Calculated properties

According to r2SCAN+D4, Ge₂Se [Cmcm] has a net moment of 0.00 μB/atom.